DFT results

[r2SCAN] SrAu2SnS4 [I222], (010) surface, 19.0 Å film: average nearest-neighbor distance = 2.422 Å, slab thickness d between the centres of the outermost atoms = 18.38 Å, minimum distance between any two atoms = 2.317 Å
[r2SCAN] Pd2Ba3Ge4 (110) [C2/m, monoclinic], 7.9 Å thick: average nearest-neighbor distance = 2.697 Å, slab thickness d between the centres of the outermost atoms = 6.711 Å, minimum distance between any two atoms = 2.408 Å